Simulation summary

Within PET-OMat-S+D3(BJ) (machine-learned potential), Ga2BeO4 (space group P21/m, No. 11) is found to have an atomic volume of 11.5 Å³/atom.